Y4Zr3O12 (P-1) | DFT (r2SCAN) | density: 5.41 g/cm³ | energy above competing phases: -13 meV/atom | cohesive energy: 7.39 eV/atom
bismuth vanadium oxide (Bi3VO7) (P-1) | DFT (r2SCAN) | density: 7.63 g/cm³ | energy above competing phases: -18 meV/atom | cohesive energy: 4.62 eV/atom
Ga2GeO5 (P-1) | r²SCAN+rVV10 | density: 5.80 g/cm³ | energy above competing phases: 18 meV/atom | cohesive energy: 5.08 eV/atom; vs experiment: Ga2GeO5 (Pnnm): density = 4.98 g/cm³
skutterudite Fe4CeP12 | DFT (r2SCAN) | density: 5.22 g/cm³ | energy above competing phases: -41 meV/atom | cohesive energy: 4.32 eV/atom
iron aluminum silicide (Fe2Al3Si) (Fd-3m) | BEEF-vdW | density: 4.72 g/cm³ | energy above competing phases: 7 meV/atom | states at Fermi level: 0.62 per eV per atom
scheelite-type CrYO4 | r²SCAN+U | density: 4.83 g/cm³ | energy above competing phases: 10 meV/atom
RhSbTe (P213) | r²SCAN+D4 | density: 8.83 g/cm³ | energy above competing phases: -66 meV/atom; vs experiment: RhSbTe (pyrite type): density = 8.96 g/cm³ (298 K, X-ray density)
Sr5Bi2Se2S6 (P-3m1) | r²SCAN+rVV10 | density: 4.85 g/cm³ | energy above competing phases: 15 meV/atom | cohesive energy: 4.37 eV/atom
copper mercury phosphide (Cu2Hg3P10) (R3m) | DFT (r2SCAN) | density: 5.91 g/cm³ | energy above competing phases: 8 meV/atom | cohesive energy: 2.96 eV/atom
Bi4Ti3O12 (Cc) | r²SCAN+U | density: 7.95 g/cm³ | energy above competing phases: -13 meV/atom; vs experiment: Bi4Ti3O12 (phase not stated): density = 7.85 g/cm³ (298 K, orthorhombic crystals)
monteponite (CdO) | DFT (r2SCAN) | density: 8.18 g/cm³ | energy above competing phases: -339 meV/atom | cohesive energy: 3.21 eV/atom; vs experiment: density = 8.15 g/cm³ (rock-salt), cohesive energy = 147.5 kcal/mol (atomization energy per formula unit)
LaB2C (R-3m) | DFT (r2SCAN) | density: 5.52 g/cm³ | energy above competing phases: 22 meV/atom | cohesive energy: 6.50 eV/atom | states at Fermi level: 0.30 per eV per atom
CaLaPt intermetallic (Pnma) | DFT (r2SCAN) | density: 7.42 g/cm³ | energy above competing phases: 53 meV/atom | cohesive energy: 4.73 eV/atom | states at Fermi level: 0.89 per eV per atom
Ti5As3 (P63/mcm) | DFT (r2SCAN) | density: 6.07 g/cm³ | energy above competing phases: 38 meV/atom | cohesive energy: 4.97 eV/atom | states at Fermi level: 0.66 per eV per atom
Fe9Ti3O16 (P-1) | r²SCAN+U | density: 4.84 g/cm³ | energy above competing phases: 10 meV/atom
Sc2TeSe (R3m) | DFT (r2SCAN) | density: 5.42 g/cm³ | energy above competing phases: 44 meV/atom | states at Fermi level: 0.12 per eV per atom
magnesium mercury zinc selenide (MgHgZn2Se4) (I-42m) | DFT (r2SCAN) | density: 5.55 g/cm³ | energy above competing phases: 20 meV/atom | cohesive energy: 2.74 eV/atom
iron platinum nitride (FePt2N) (P4/nmm) | DFT (r2SCAN) | density: 15.21 g/cm³ | cohesive energy: 5.07 eV/atom | states at Fermi level: 0.525 per eV per atom
NdNi2Cd20 intermetallic (Fd-3m) | DFT (r2SCAN) | density: 8.85 g/cm³ | energy above competing phases: -1 meV/atom | states at Fermi level: 0.32 per eV per atom
hafnium cobalt germanide (HfCoGe) (Pnma) | DFT (r2SCAN) | density: 11.38 g/cm³ | energy above competing phases: -74 meV/atom | cohesive energy: 5.64 eV/atom | states at Fermi level: 0.41 per eV per atom
Ga3VO7 (R3m) | DFT (r2SCAN) | density: 4.73 g/cm³ | energy above competing phases: 22 meV/atom | cohesive energy: 5.21 eV/atom
Hf3NiP2 (Pnma) | DFT (r2SCAN) | density: 11.24 g/cm³ | energy above competing phases: 43 meV/atom | cohesive energy: 6.21 eV/atom | states at Fermi level: 0.44 per eV per atom
Ag2SnF7 (C2/c) | r²SCAN+rVV10 | density: 5.95 g/cm³ | energy above competing phases: 16 meV/atom | cohesive energy: 3.60 eV/atom
Rb2LiNbS4 (P-1) | r²SCAN+rVV10 | density: 2.98 g/cm³ | energy above competing phases: -5 meV/atom | cohesive energy: 4.23 eV/atom